compound & case & theory & result \\
\hline
gaseous SiHBr2I⁺ & doublet, cation of: dibromoiodosilane & ωB97X-D3(BJ) & Hirshfeld ρ$_{s}$(H) 0.00; minimum Br atomic spin population (Hirshfeld) 0.00; max. Hirshfeld spin on any one Br atom 0.30; Hirshfeld ρ$_{s}$(I) 0.69 \\
gaseous CHCl2I⁺ & doublet, cation of: dichloroiodomethane & ωB97X-D3(BJ) & Hirshfeld ρ$_{s}$(H) 0.00; minimum Cl atomic spin population (Hirshfeld) 0.00; max. Hirshfeld spin on any one Cl atom 0.23; Hirshfeld ρ$_{s}$(I) 0.76 \\